Relaxed structures from a DFT study of these cases:
- triangular 15-atom Ti islands on the (0001) surface of Ti (P63/mmc); unreconstructed, one layer high on the crystal's own sites, 6×6 cell, one bounded by A steps (square microfacets) and one by B steps (triangular microfacets)
- a triangular 15-atom Ti island on the (0001) surface of Ti (P63/mmc); unreconstructed, one layer high on the crystal's own sites, 6×6 cell

They can include metastable forms, forms that only their symmetry keeps from distorting, and reference structures, such as a clean host or a free molecule. Many lattices were held, and may come from another functional.

A slab (159 Ti atoms), relaxed in PBEsol with the first 72 atoms held:
159
Lattice="17.3982 0 0 8.6991 15.0673 0 0 0 20.9" pbc="T T F"
Ti 2.9 1.674 5.507
Ti 5.799 1.674 5.507
Ti 8.699 1.674 5.507
Ti 11.599 1.674 5.507
Ti 14.498 1.674 5.507
Ti 17.398 1.674 5.507
Ti 4.35 4.185 5.507
Ti 7.249 4.185 5.507
Ti 10.149 4.185 5.507
Ti 13.049 4.185 5.507
Ti 15.948 4.185 5.507
Ti 18.848 4.185 5.507
Ti 5.799 6.697 5.507
Ti 8.699 6.697 5.507
Ti 11.599 6.697 5.507
Ti 14.499 6.697 5.507
Ti 17.398 6.697 5.507
Ti 20.298 6.697 5.507
Ti 7.249 9.208 5.507
Ti 10.149 9.208 5.507
Ti 13.049 9.208 5.507
Ti 15.948 9.208 5.507
Ti 18.848 9.208 5.507
Ti 21.748 9.208 5.507
Ti 8.699 11.719 5.507
Ti 11.599 11.719 5.507
Ti 14.498 11.719 5.507
Ti 17.398 11.719 5.507
Ti 20.298 11.719 5.507
Ti 23.198 11.719 5.507
Ti 10.149 14.23 5.507
Ti 13.049 14.23 5.507
Ti 15.948 14.23 5.507
Ti 18.848 14.23 5.507
Ti 21.748 14.23 5.507
Ti 24.647 14.23 5.507
Ti 1.45 0.837 7.802
Ti 4.35 0.837 7.802
Ti 7.249 0.837 7.802
Ti 10.149 0.837 7.802
Ti 13.049 0.837 7.802
Ti 15.948 0.837 7.802
Ti 2.9 3.348 7.802
Ti 5.799 3.348 7.802
Ti 8.699 3.348 7.802
Ti 11.599 3.348 7.802
Ti 14.499 3.348 7.802
Ti 17.398 3.348 7.802
Ti 4.35 5.859 7.802
Ti 7.249 5.859 7.802
Ti 10.149 5.859 7.802
Ti 13.049 5.859 7.802
Ti 15.948 5.859 7.802
Ti 18.848 5.859 7.802
Ti 5.799 8.371 7.802
Ti 8.699 8.371 7.802
Ti 11.599 8.371 7.802
Ti 14.499 8.371 7.802
Ti 17.398 8.371 7.802
Ti 20.298 8.371 7.802
Ti 7.249 10.882 7.802
Ti 10.149 10.882 7.802
Ti 13.049 10.882 7.802
Ti 15.948 10.882 7.802
Ti 18.848 10.882 7.802
Ti 21.748 10.882 7.802
Ti 8.699 13.393 7.802
Ti 11.599 13.393 7.802
Ti 14.498 13.393 7.802
Ti 17.398 13.393 7.802
Ti 20.298 13.393 7.802
Ti 23.198 13.393 7.802
Ti 2.873 1.658 10.054
Ti 8.726 1.658 10.054
Ti 11.6 1.682 10.086
Ti 14.498 1.697 10.078
Ti 17.397 1.682 10.086
Ti 5.799 6.728 10.054
Ti 7.257 9.205 10.086
Ti 21.74 9.205 10.086
Ti 8.718 11.708 10.078
Ti 20.279 11.708 10.078
Ti 23.198 11.738 10.112
Ti 10.155 14.225 10.086
Ti 18.842 14.225 10.086
Ti 21.764 14.221 10.112
Ti 24.631 14.221 10.112
Ti 5.799 1.754 10.215
Ti 4.419 4.145 10.215
Ti 7.18 4.145 10.215
Ti 10.152 4.224 10.201
Ti 13.06 4.164 10.203
Ti 15.937 4.164 10.203
Ti 18.845 4.224 10.201
Ti 8.734 6.68 10.201
Ti 14.499 6.674 10.231
Ti 20.263 6.68 10.201
Ti 10.136 9.228 10.203
Ti 13.029 9.219 10.231
Ti 15.968 9.219 10.231
Ti 18.861 9.228 10.203
Ti 11.575 11.72 10.203
Ti 17.422 11.72 10.203
Ti 13.08 14.208 10.201
Ti 15.917 14.208 10.201
Ti 11.586 6.689 10.255
Ti 17.411 6.689 10.255
Ti 14.498 11.734 10.255
Ti 4.286 0.882 12.294
Ti 7.312 0.882 12.294
Ti 2.907 3.271 12.294
Ti 8.691 3.271 12.294
Ti 4.42 5.892 12.294
Ti 7.178 5.892 12.294
Ti 14.499 8.371 12.34
Ti 1.417 0.818 12.365
Ti 10.182 0.818 12.365
Ti 13.056 0.876 12.42
Ti 15.941 0.876 12.42
Ti 11.574 3.282 12.374
Ti 14.498 3.286 12.385
Ti 17.423 3.282 12.374
Ti 13.042 5.815 12.393
Ti 15.955 5.815 12.393
Ti 5.799 8.409 12.365
Ti 8.629 8.382 12.374
Ti 11.557 8.387 12.393
Ti 17.44 8.387 12.393
Ti 20.368 8.382 12.374
Ti 7.287 10.869 12.42
Ti 10.095 10.913 12.385
Ti 13.013 10.91 12.393
Ti 15.984 10.91 12.393
Ti 18.902 10.913 12.385
Ti 21.71 10.869 12.42
Ti 8.729 13.367 12.42
Ti 11.554 13.448 12.374
Ti 17.443 13.448 12.374
Ti 20.268 13.367 12.42
Ti 10.125 5.845 12.461
Ti 18.872 5.845 12.461
Ti 14.498 13.421 12.461
Ti 5.799 3.348 12.616
Ti 23.198 13.393 12.596
Ti 2.843 1.642 14.418
Ti 8.755 1.642 14.418
Ti 5.799 6.761 14.418
Ti 14.498 1.559 14.55
Ti 8.599 11.777 14.55
Ti 20.398 11.777 14.55
Ti 11.527 1.581 14.605
Ti 17.47 1.581 14.605
Ti 7.133 9.192 14.605
Ti 21.864 9.192 14.605
Ti 23.198 11.589 14.63
Ti 10.104 14.339 14.605
Ti 18.893 14.339 14.605
Ti 21.635 14.295 14.63
Ti 24.76 14.295 14.63

A slab (159 Ti atoms), relaxed in PBEsol with the first 72 atoms held:
159
Lattice="17.3982 0 0 8.6991 15.0673 0 0 0 20.9" pbc="T T F"
Ti 2.9 1.674 5.507
Ti 5.799 1.674 5.507
Ti 8.699 1.674 5.507
Ti 11.599 1.674 5.507
Ti 14.498 1.674 5.507
Ti 17.398 1.674 5.507
Ti 4.35 4.185 5.507
Ti 7.249 4.185 5.507
Ti 10.149 4.185 5.507
Ti 13.049 4.185 5.507
Ti 15.948 4.185 5.507
Ti 18.848 4.185 5.507
Ti 5.799 6.697 5.507
Ti 8.699 6.697 5.507
Ti 11.599 6.697 5.507
Ti 14.499 6.697 5.507
Ti 17.398 6.697 5.507
Ti 20.298 6.697 5.507
Ti 7.249 9.208 5.507
Ti 10.149 9.208 5.507
Ti 13.049 9.208 5.507
Ti 15.948 9.208 5.507
Ti 18.848 9.208 5.507
Ti 21.748 9.208 5.507
Ti 8.699 11.719 5.507
Ti 11.599 11.719 5.507
Ti 14.498 11.719 5.507
Ti 17.398 11.719 5.507
Ti 20.298 11.719 5.507
Ti 23.198 11.719 5.507
Ti 10.149 14.23 5.507
Ti 13.049 14.23 5.507
Ti 15.948 14.23 5.507
Ti 18.848 14.23 5.507
Ti 21.748 14.23 5.507
Ti 24.647 14.23 5.507
Ti 1.45 0.837 7.802
Ti 4.35 0.837 7.802
Ti 7.249 0.837 7.802
Ti 10.149 0.837 7.802
Ti 13.049 0.837 7.802
Ti 15.948 0.837 7.802
Ti 2.9 3.348 7.802
Ti 5.799 3.348 7.802
Ti 8.699 3.348 7.802
Ti 11.599 3.348 7.802
Ti 14.499 3.348 7.802
Ti 17.398 3.348 7.802
Ti 4.35 5.859 7.802
Ti 7.249 5.859 7.802
Ti 10.149 5.859 7.802
Ti 13.049 5.859 7.802
Ti 15.948 5.859 7.802
Ti 18.848 5.859 7.802
Ti 5.799 8.371 7.802
Ti 8.699 8.371 7.802
Ti 11.599 8.371 7.802
Ti 14.499 8.371 7.802
Ti 17.398 8.371 7.802
Ti 20.298 8.371 7.802
Ti 7.249 10.882 7.802
Ti 10.149 10.882 7.802
Ti 13.049 10.882 7.802
Ti 15.948 10.882 7.802
Ti 18.848 10.882 7.802
Ti 21.748 10.882 7.802
Ti 8.699 13.393 7.802
Ti 11.599 13.393 7.802
Ti 14.498 13.393 7.802
Ti 17.398 13.393 7.802
Ti 20.298 13.393 7.802
Ti 23.198 13.393 7.802
Ti 2.929 1.691 10.029
Ti 14.469 1.691 10.029
Ti 8.699 11.685 10.029
Ti 5.819 1.673 10.05
Ti 8.699 1.66 10.062
Ti 11.579 1.673 10.05
Ti 4.358 4.203 10.05
Ti 7.261 4.192 10.063
Ti 10.137 4.192 10.063
Ti 13.04 4.203 10.05
Ti 5.787 6.704 10.062
Ti 8.699 6.683 10.063
Ti 11.611 6.704 10.062
Ti 7.238 9.191 10.05
Ti 10.16 9.191 10.05
Ti 17.398 1.725 10.183
Ti 15.987 4.177 10.226
Ti 18.809 4.177 10.226
Ti 14.512 6.675 10.229
Ti 17.398 6.685 10.239
Ti 20.284 6.675 10.229
Ti 13.037 9.231 10.229
Ti 15.941 9.204 10.242
Ti 18.855 9.204 10.242
Ti 21.76 9.231 10.229
Ti 14.488 11.725 10.239
Ti 17.398 11.727 10.242
Ti 20.308 11.725 10.239
Ti 11.611 11.757 10.226
Ti 23.186 11.757 10.226
Ti 10.193 14.205 10.183
Ti 13.022 14.201 10.226
Ti 15.923 14.229 10.229
Ti 18.874 14.229 10.229
Ti 21.775 14.201 10.226
Ti 24.603 14.205 10.183
Ti 1.532 0.885 12.254
Ti 4.356 0.853 12.32
Ti 13.042 0.853 12.32
Ti 15.866 0.885 12.254
Ti 2.917 3.346 12.32
Ti 14.481 3.346 12.32
Ti 7.26 10.868 12.32
Ti 10.138 10.868 12.32
Ti 8.699 13.298 12.254
Ti 7.245 0.88 12.377
Ti 10.153 0.88 12.377
Ti 5.85 3.378 12.35
Ti 8.699 3.387 12.395
Ti 11.548 3.378 12.35
Ti 4.385 5.834 12.377
Ti 7.283 5.84 12.395
Ti 10.116 5.84 12.395
Ti 13.013 5.834 12.377
Ti 8.699 8.312 12.35
Ti 14.455 8.346 12.434
Ti 20.341 8.346 12.434
Ti 5.839 8.353 12.377
Ti 11.559 8.353 12.377
Ti 17.398 8.351 12.376
Ti 15.931 10.892 12.376
Ti 18.865 10.892 12.376
Ti 17.398 13.443 12.434
Ti 15.937 5.823 12.452
Ti 18.86 5.823 12.452
Ti 13.011 10.89 12.452
Ti 21.785 10.89 12.452
Ti 14.473 13.421 12.452
Ti 20.323 13.421 12.452
Ti 17.398 3.308 12.569
Ti 11.564 13.413 12.569
Ti 23.232 13.413 12.569
Ti 2.815 1.625 14.368
Ti 14.583 1.625 14.368
Ti 8.699 11.817 14.368
Ti 5.636 1.656 14.467
Ti 8.699 1.669 14.494
Ti 11.762 1.656 14.467
Ti 4.253 4.053 14.467
Ti 7.183 4.147 14.531
Ti 10.215 4.147 14.531
Ti 13.146 4.053 14.467
Ti 5.795 6.699 14.494
Ti 11.603 6.699 14.494
Ti 8.699 6.773 14.531
Ti 7.315 9.358 14.467
Ti 10.083 9.358 14.467
